Computed values

BaCaMgSbP (space group Cmc2$_1$, #36), barium monovacancy (V$_\text{Ba}$) by HSE06 (remark: further charges may be stable) → E(+2/0) - E$_{VBM}$ 0.11 eV, E$_{CBM}$ - E(+2/0) 1.18 eV, E(0/-2) - E$_{VBM}$ 0.21 eV, E$_{CBM}$ - E(0/-2) 1.08 eV
TmAgSe$_2$ (space group P2$_1$2$_1$2$_1$, #19), zirconium atom occupying a thulium lattice site (Zr$_\text{Tm}$), in the growth that favours it most by r2SCAN with HSE06 band edges → defect formation energy of the +1 charge state for E$_F$ at the valence band edge -0.15 eV, defect formation energy of the 0 charge state for E$_F$ at the valence band edge 1.14 eV, defect formation energy of the -1 charge state for E$_F$ at the valence band edge 3.05 eV